Simulation summary

We ran r2SCAN on tetragonal Zr5MnFe4 [P4/mmm] and found that its occupation n_4d per Zr atom is 3.2, its occupied Zr 4d band centre relative to EF is -2.11 eV, its occupation n_3d per Mn atom is 5.6, its occupied Mn 3d band centre relative to EF is -2.93 eV, its occupation n_3d per Fe atom is 6.9 and its occupied Fe 3d band centre relative to EF is -1.68 eV.
We ran r2SCAN+rVV10 on AuTlSb [Pna21] and found that its occupation n_5s per Sb atom is 1.7, its occupied Sb 5s band centre relative to EF is -9.45 eV, its occupation n_5p per Sb atom is 3.4 and its occupied Sb 5p band centre relative to EF is -3.29 eV.
When orthorhombic SrCa6Ni2 [Immm] is calculated with r2SCAN, the occupation n_3d per Ni atom is 9.1 and the occupied Ni 3d band centre relative to EF is -1.39 eV.
When KAsH [C2/m] is calculated with r2SCAN, the occupation n_1s per H atom is 0.9 and the mean energy of the filled hydrogen 1s states measured from the valence band edge is -6.23 eV.
When rhombohedral Sc3Ni8Sn [R3m] is calculated with r2SCAN, the occupation n_3d per Sc atom is 2.0, the occupied Sc 3d band centre relative to EF is -2.40 eV, the occupation n_3d per Ni atom is 8.9, the occupied Ni 3d band centre relative to EF is -2.03 eV, the occupation n_5s per Sn atom is 1.4 and the occupied Sn 5s band centre relative to EF is -8.47 eV.
When monoclinic La2Pd2Ag3 [C2/m] is calculated with r2SCAN, the occupation n_4d per Ag atom is 9.8 and the occupied Ag 4d band centre relative to EF is -5.02 eV.
We ran r2SCAN on rhombohedral Ba2Pt6SnB [R-3m] and found that its occupation n_5p per Ba atom is 6.0, its occupied Ba 5p band centre relative to EF is -13.14 eV, its occupation n_5d per Pt atom is 9.1, its occupied Pt 5d band centre relative to EF is -3.10 eV, its occupation n_5s per Sn atom is 1.4 and its occupied Sn 5s band centre relative to EF is -8.31 eV.
When trigonal ZrNiPdAl [P-3m1] is calculated with r2SCAN, the occupation n_4d per Zr atom is 3.0, the occupied Zr 4d band centre relative to EF is -2.43 eV, the occupation n_3d per Ni atom is 8.8, the occupied Ni 3d band centre relative to EF is -2.18 eV, the occupation n_4d per Pd atom is 9.2 and the occupied Pd 4d band centre relative to EF is -3.90 eV.
We ran r2SCAN on orthorhombic TiIrPd [Cmcm] and found that its occupation n_3d per Ti atom is 2.8, its occupied Ti 3d band centre relative to EF is -2.67 eV, its occupation n_5d per Ir atom is 8.0, its occupied Ir 5d band centre relative to EF is -3.15 eV, its occupation n_4d per Pd atom is 9.2 and its occupied Pd 4d band centre relative to EF is -3.57 eV.
When orthorhombic Y2Cu2Sn3 [Cmcm] is calculated with r2SCAN, the occupation n_5p per Sn atom is 3.0 and the occupied Sn 5p band centre relative to EF is -3.16 eV.
When orthorhombic Rb2TlIrCl6 [Pmmn] is calculated with r2SCAN+rVV10, the occupation n_4p per Rb atom is 6.0, the mean energy of the filled rubidium 4p states measured from the valence band edge is -10.26 eV, the occupation n_6s per Tl atom is 1.9, the mean energy of the filled thallium 6s states measured from the valence band edge is -3.85 eV, the occupation n_6p per Tl atom is 0.9 and the occupation n_5d per Ir atom is 7.4.
When hexagonal Y3PtAgAuIn3 [P-6] is calculated with r2SCAN, the occupation n_4d per Y atom is 2.1, the occupied Y 4d band centre relative to EF is -2.46 eV, the occupation n_5d per Pt atom is 9.0, the occupied Pt 5d band centre relative to EF is -3.51 eV, the occupation n_4d per Ag atom is 9.7 and the occupied Ag 4d band centre relative to EF is -5.61 eV.